rhombohedral La2RuZn3 in R-3m, #166, neutral lanthanum vacancy, 24-atom cell, chemical potentials of the pure elements; r2SCAN-L (remark: doubtful: it includes the strain energy of another functional's geometry); ΔE_f: 0.7 eV
tetragonal TiNbZn2 in P4/mmm, #123, neutral interstitial hydrogen, 32-atom host supercell; rMS-RPBEl; DOS near E_F (about ±0.4 eV): 0.620 states/eV per atom
cubic HfPo(001) in Fm-3m, #225, t_film = 5.9 Å; PBEsol; surface energy per unit area: -0.4 J m-2
tetragonal TaAu2Cu(110) in P4/mmm, #123, t_film = 4.1 Å; r2SCAN; work function: 4.5 eV
CeCu2Si2 in I4/mmm, (100) surface, 6.0 Å film; HSE06; work function: 4.0 eV
orthorhombic Sn2Te3 in Pnma, #62, sheet, 2-layer-thick film; LDA; work function: 4.9 eV
tetragonal Rb2HgGeSe4(001) in I-42m, #121, t_film = 6.9 Å; PBEsol; work function: 5.4 eV
rhombohedral CaPS3 in R-3, #148, neutral calcium interstitial, 40-atom cell, chemical potentials of the pure elements; r2SCAN+D4 (remark: doubtful: it includes the strain energy of another functional's geometry); ΔE_f: -0.8 eV
NiAs-type PtSn in P63/mmc; r2SCAN; DOS near E_F (about ±0.4 eV): 0.360 states/eV per atom
Nb4InGaB2 in P-6m2, neutral B vacancy, 32-atom cell, from the pure elements; HSE06 (remark: doubtful: it includes the strain energy of another functional's geometry); ΔE_f: 3.6 eV
trigonal ordered Sn0.25Ge0.6875Si0.0625 in P3m1, #156, neutral tin vacancy (site 4 of 4), 48-atom host supercell; r2SCAN (remark: doubtful: a label or description may not fit the structure that was computed); average outward relaxation of the first-neighbor shell around the defect: -0.586 Å; maximum change in position of a host atom: 2.095 Å
RuBiO4 in Cmcm; rSCAN; DOS near E_F (about ±0.4 eV): 0.399 states/eV per atom; electron spin polarization in an energy window around E_F: 40.61 %; highest spin magnetic moment among all atomic sites: 0.664 μB